DFT results

hybrid DFT (HSE06) run on sinoite (disilicon dinitride oxide), Ge-on-Si substitution (Ge_Si), charge -1, spin 1/2, about C1 symmetry, nucleus: N with 2 Si at 1.66 to 1.67 Å and 1 Ge at 1.95 Å, 1.95 Å from the atom with the most spin (remark: this charge is never the stable one) finished: ¹⁴N isotropic hyperfine coupling constant = 75.1 MHz, dipolar hyperfine coupling T of ¹⁴N (A∥ = A_iso + 2T) = 8.01 MHz, ¹⁴N NQCC = -1.95 MHz, EFG asymmetry parameter η = 0.22, ∫(ρ↑ − ρ↓) dV over the atom's Voronoi cell = 0.176 electrons, s contribution to the site's PAW-sphere spin magnetisation = 0.025 electrons